Calculated properties

rhombohedral In2 N5 Y3 (R-3m); PBEsol; mean electron effective mass: 0.31 m_e
orthorhombic BST50 (Amm2), in the BaSrZr2O6 lattice; PBEsol; mean distance to the nearest neighbour: 2.041 Å; mean distance from the Ti site to its 6 nearest neighbours: 2.092 Å
In4As3P (P-43m), +2.25% uniaxial strain along [001], other dimensions held; PBE; mean distance to the nearest neighbour: 2.646 Å; shortest distance from In to its first shell of neighbours: 2.623 Å; longest distance from In to its first shell of neighbours: 2.685 Å
rhombohedral Ge3 Si1 (R3m), (0001)-plane biaxial strain: -0.75%; PET-OMat-S (machine-learned potential) (remark: without LO-TO splitting); highest zone-center phonon frequency: 387 cm-1